With r2SCAN meta-GGA, we obtain for an H atom (neighbours Zn at 1.63 Å (which has 3 O), Zn at 1.68 Å (4 O); nearest O at 2.54 and 2.59 Å) at interstitial H (charge -1; as H on metal; nearest metals Zn at 1.6 Å, Zn at 1.7 Å, In at 3.2 Å, In at 3.2 Å and Ga at 3.3 Å) in amorphous InGaZnO4 (remark: such values missed their lab check, which had only other elements; a learned potential made the glass; usually not the lowest form at this charge) a ²H quadrupole coupling constant C_Q of 0.071 MHz and an EFG tensor asymmetry of 0.34.